Crystal & Functional & Remark & Result \\
\hline
Ti$_2$C(100)/BaAg$_2$(121) & r2SCAN+rVV10 & - & W$_{sep}$ 1.57 J m-2; minimum interfacial distance 2.68 Å; contact potential difference Φ(Ti$_2$C) − Φ(BaAg$_2$) 1.16 eV \\
Pnma MgB4(100) on F-43m InAs(111)A & r2SCAN+rVV10 & - & W$_{sep}$ 0.811 J m-2; minimum interfacial distance 2.61 Å \\
R32 Ni3S2(10-11) on Fm-3m CaF2(110) & r2SCAN+rVV10 & this method failed a lab check: work of separation & W$_{sep}$ 0.430 J m-2 \\
LaRhO$_3$(001)/AlAs(110) & r2SCAN+rVV10 & - & W$_{sep}$ 2.50 J m-2; minimum interfacial distance 1.81 Å; interface dipole potential -1.11 eV \\